Calculated properties

- beta-Ga2O3 (C2/m), C on O's site next to Mg on Ga's site, charge +2, spin 1/2, on the O site with 3 Ga at a mean 1.91 Å and the Ga site with 6 O at a mean 2.00 Å, about C1 symmetry: PBEsol on HSE06 geometries total carbon spin population 0.58 electrons, total gallium spin population 0.11 electrons, total magnesium spin population 0.01 electrons, total oxygen spin population 0.29 electrons
- C (Fd-3m), Ge on C's site next to interstitial C, charge -1, spin 1/2, about Cs symmetry: DD-PBE0 on HSE06 geometries total carbon spin population 1.00 electrons, total germanium spin population 0.00 electrons
- 4H-SiC, (Si_C + N_C) complex, polytype: 4H, defect charge: 0, total spin: 1/2, sites: hexagonal C and quasi-cubic C, approx. defect point group: Cs: DD-PBE0 on HSE06 geometries (remark: this charge is never the stable one) total carbon spin population 0.26 electrons, total nitrogen spin population 0.06 electrons, total silicon spin population 0.69 electrons